{"compound": "H-decorated V_Si near the Si4O5N2/Si(001) interface", "system": "3.4 Å into the Si from interface 1", "method": "DFT-HSE06", "remark": "one site in one model; shallow levels aren't counted", "q(EF = E_VBM), Si [e]": 1, "stable charge state with the Fermi level at the conduction band minimum of Si [e]": -1}